First-principles data

With r2SCAN on r2SCAN+rVV10 geometries, we obtain for the reaction Si-O + H2 → Si-H + H-O of one molecule with one Si-O bond in normal-density amorphous SiO<sub>2</sub> generated by bond switching (one representative site, d(Si–O) = 1.6 Å, ∠Si–O–Si = 147°, attacked Si bound to 4 O, leaving O to 2 Si) (remark: the same calculation in r2SCAN+rVV10 missed its lab check on reaction energies; the glass is a bond-switching model) an overall reaction energy from the free gas molecule and guest-free glass to the product (negative if downhill) of 1.61 eV.
Calculations on the etch reaction CuCl(s) + dmpe(g) → CuCl(dmpe)(g) (dmpe = 1,2-bis(dimethylphosphino)ethane) of CuCl in its bulk form (F-43m) with r2SCAN+rVV10 yield an overall reaction energy per removed atom of -0.42 eV.
With r2SCAN, we obtain for the 11 O atoms (those within 4 Å of the defect) at an O vacancy (charge +2; the missing O was bonded to 3 In and 1 Ga; nearest metals In at 2.4 Å, Ga at 2.5 Å, In at 2.5 Å, In at 2.6 Å and Ga at 3.3 Å) in a-InGaO (In:Ga = 2:1) (remark: not checked against measurements; a learned potential made the glass; includes a lasting rearrangement of the glass; without the cell's charged background, about 0.2 eV higher per unit of positive charge) a site-averaged initial-state O 1s CLBE shift relative to the same sites without the defect of 0.23 eV.
Calculations on F-43m BAs with [C_As] = 2.3×10²¹ cm⁻³ (6.25% of As sites) (periodically repeated neutral dopants, lattice constants fixed at the undoped r2SCAN values) with r2SCAN (remark: not checked against measurements) yield a Δ(E<sub>VBM</sub> − E<sub>F</sub>) on switching on spin-orbit coupling for the pristine host in the rigid-band approximation (RBA) at the same p-type carrier density of 0.065 eV.
Calculations on the manganese–gold complex (Mn<sub>i</sub>–Au<sub>Si</sub>) in diamond cubic silicon (charge -1, spin 5/2, about C3v symmetry, nucleus: Si with 3 Si at 2.33 to 2.39 Å, 1 Au at 2.43 Å and 1 Mn at 2.76 Å, 2.76 Å from the atom with the most spin, mean of 3 alike) with PBEsol on HSE06 geometries (remark: not a gapped ground state in this method; sensitive to the k-mesh; rough, as it's sensitive to the k-mesh; the isotropic part lacks core polarization) yield a ²⁹Si isotropic hyperfine coupling constant of -1.78 MHz and an axial spin-dipolar term b of the ²⁹Si A-tensor (A∥ = a<sub>iso</sub> + 2b) of -1.88 MHz.
Calculations on the band of the antisymmetric Al-N stretch of N bonded to three Al and Si (mixed with the Si-C stretch of CH3 bonded to Al and Si; the lower in wavenumber of 2 such; one mode per cell) at the reacting site after the step SiMe3(NMe2) → SiMe3* + NMe2* on bare AlN(10-10) (0.9 nm² cell) with r2SCAN+rVV10 (remark: the product may have lower forms) yield a harmonic wavenumber of 610 cm⁻¹.
Calculations on V impurity in iridium monosilicide (Pnma) (element-rich limits at μ<sub>i</sub> = μ<sub>i</sub>(pure element) or where a vacancy formation energy reaches zero, other compounds neglected) with r2SCAN (remark: not checked against measurements) yield a Q<sub>int</sub> (equilibrium, Ir-rich, from the most stable site) of 3.36 eV and a Q<sub>int</sub> (equilibrium, Si-rich, from the most stable site) of 4.04 eV.
With detailed balance with unit sticking on rev-vdW-DF2, we obtain for Al(CH<sub>3</sub>CH(CH<sub>2</sub>)CH<sub>3</sub>)2Cl adsorbed on Al-terminated D0₂₃-ZrAl<sub>3</sub>(110) (remark: this method missed its lab check on binding energies; some starts fell apart, so it may be short-lived) a log10(k<sub>des</sub>/s⁻¹) at 200 °C of 1.9, a log10(k<sub>des</sub>/s⁻¹) at 300 °C of 4.9 and a log10(k<sub>des</sub>/s⁻¹) at 400 °C of 6.9.
Calculations on the 10 non-hydroxyl O atoms (those within 4 Å of the defect) at interstitial H (charge -1; as a hydroxyl; nearest metals In at 2.2 Å, Zn at 2.3 Å, Zn at 2.3 Å, Zn at 2.5 Å and Zn at 2.8 Å) in amorphous In-Zn oxide (In:Zn = 1:1) with r2SCAN (remark: not checked against measurements; a learned potential made the glass; it may ionize in a larger cell; metals trap two of the electrons, and in HSE06 such forms are almost never as stable as charge +1; without the cell's charged background, about 0.2 eV higher per unit of positive charge) yield a site-averaged initial-state O 1s CLBE shift relative to the same sites without the defect of -0.05 eV.
Calculations on the zirconium–nitrogen complex (Zr<sub>Ga</sub>–N<sub>O</sub>) in β-gallium oxide (ground-state configuration in each charge state) with r2SCAN (remark: the pair may not be bound; the supercell may bias an open shell's anisotropy; not checked against measurements) yield a lowest principal value of the elastic dipole tensor for q = +1, E<sub>F</sub> = E<sub>VBM</sub> (positive = expansive) of 7.3 eV, a median eigenvalue of P<sub>ij</sub> for q = +1 and E<sub>F</sub> = E<sub>v</sub> (positive = lattice expansion) of 11.9 eV and a most positive principal value of the elastic dipole tensor for charge state +1, Fermi level pinned at the VBM (positive for an expansive defect) of 14.9 eV.
With HSE06 on r2SCAN geometries, we obtain for a Ga atom (bonded to 4 O; 3.14 Å from the defect) at an O vacancy with one H 2.5 Å away (charge -1; as H on metal; the missing O was bonded to 1 Ga and 2 Zn; the metals nearest to the vacant site are Ga at 1.6 Å, Zn at 1.7 Å, Zn at 2.2 Å, Ga at 2.9 Å and Ga at 3.3 Å) in amorphous Ga-Zn oxide (Ga:Zn = 1:1) (remark: such values missed their lab check; a learned potential made the glass; metals trap two of the electrons) a C_Q(⁷¹Ga) of 20.3 MHz.
With DD-RSH-CAM, we obtain for a rhenium-for-molybdenum substitution (Re<sub>Mo</sub>) in 3R-molybdenum disulfide (R3m) (remark: spin-orbit coupling matters here, and is left out; less sure for a partly filled d or f shell; a less sure level) a (1+/0) donor level below the conduction band of 0.36 eV.
With ωB97M-V/SMD//B3LYP-D4, we obtain for the aqueous cleavage of the Si-O bond of Si(OH)2-O in the ring Si(OH)2O(SiH2O)3 (a cluster model of SiO2) by H2PO4⁻ (3 further explicit waters, etchant at 1 mol/L, associative path) (remark: this method missed its lab check) a Gibbs energy change ΔG for forming the prereaction complex from the separated reactants at 25 °C of 8.4 kJ mol⁻¹, a first transition-state free energy referenced to the reactants at infinite separation (silicon–oxygen bond formation, 25 °C) of 40.4 kJ mol⁻¹, a ΔG of the first intermediate (adduct) vs. separated reactants at 25 °C of 36.4 kJ mol⁻¹, a free energy of the hydrogen-transfer transition state TS2 with respect to the isolated reactants at 25 °C of 68.5 kJ mol⁻¹, a ΔG of the second intermediate vs. separated reactants (adduct, 25 °C) of 65.3 kJ mol⁻¹ and a Gibbs energy ΔG of the post-reactive complex relative to the reactants at infinite separation (25 °C) of 6.8 kJ mol⁻¹.
Calculations on an O-vacancy–N complex near the interface of non-crystalline Al<sub>2</sub>O<sub>3</sub> on ZnO(11-20) (0.5 Å into the a-Al<sub>2</sub>O<sub>3</sub> from interface 1) with r2SCAN (remark: one site in one model; a lower structure may be missing; includes a wider rearrangement of the stack; not checked against measurements) yield a passivation energy ΔE<sub>pass</sub> w.r.t. molecular N<sub>2</sub> at E<sub>F</sub> − E<sub>VBM</sub> = E<sub>g</sub>/2 in ZnO (< 0 if exothermic) of 2.48 eV and a ΔE<sub>pass</sub> for NH<sub>3</sub> → 3/2 H<sub>2</sub> passivation (exothermic < 0), E<sub>F</sub> at midgap of ZnO of 3.47 eV.
With HSE06, we obtain for Al on Ge's site next to F on O's site in alpha-quartz GeO2 (P3121) (charge -1, spin 1/2, about C1 symmetry, nucleus: O with 2 Ge at 1.73 to 1.76 Å, 3.29 Å from the atom with the most spin) (remark: this charge is never the stable one) a ¹⁷O Fermi contact term of -12.4 MHz, an A<sub>dip</sub>(¹⁷O) (A∥ = A<sub>iso</sub> + 2A_dip) of -0.83 MHz, a ¹⁷O C<sub>Q</sub> of -7.57 MHz, an asymmetry of the EFG tensor of 0.57, a ∫(ρ↑ − ρ↓) dV over the atom's Voronoi cell of 0.014 electrons and a net s-electron spin within the atom's projector augmented-wave sphere of 0.001 electrons.
Calculations on an O atom (bonded to 3 In; 3.00 Å from the defect) at an O vacancy (charge +2; the missing O was bonded to 4 In; nearest metals In at 2.4 Å, In at 2.4 Å, In at 2.5 Å, In at 2.6 Å and Zn at 3.7 Å) in amorphous In-Zn oxide (In:Zn = 5:1) with r2SCAN (remark: not checked against measurements; a learned potential made the glass; without the cell's charged background, about 0.2 eV higher per unit of positive charge; with the core hole its sign may differ) yield an initial-state oxygen 1s core-electron binding energy minus its mean value in the film without defects of -0.38 eV and an initial-state O 1s core-level shift (CLS) from the same atom's binding energy in the pristine structure of 0.17 eV.